Computed values

crystal	space group	functional	remark	orientationally averaged effective hole mass (harmonic average) [m_e]
Ge2SeSnTe2	P3m1	DFT-PBE	doubtful	0.199